| Compound | Symmetry | Functional | Remark | Energy relative to the Pmc21 order [meV/atom] |
|---|---|---|---|---|
| TiNbCo2Cu | Ama2 | DFT-LDA | doubtful: it includes the strain energy of another functional's geometry | -2.991 |